First-principles data

interstitial N at the coincidence interface of Si-terminated NiSi2(111) with N-terminated TiN(111) (one solute atom per 0.88 nm², matched at 7:12 surface cells, rotated by 10.9°, TiN strained by -2.8% and -2.8%) was studied in DFT-PBEsol (remark: not checked against measurements; an idealized interface, with no sites tried inside the TiN), where its segregation energy from an interstitial site in bulk NiSi2 (negative if bound) (most stable site) equals -1.93 eV.
interstitial C at the coincidence interface of Si-terminated NiSi2(111) with O-terminated α-quartz SiO2(0001) (solute coverage 1 atom per 0.88 nm², 7:4 coincidence cell, 19.1° rotation, SiO₂ strained 2.4% and 2.4%) was studied in DFT-r2SCAN (remark: not checked against measurements; an idealized interface, with no sites tried inside the SiO2; the partner has distorted), where its segregation energy from an interstitial site in bulk NiSi2 (negative if bound) (most stable site) equals -2.25 eV.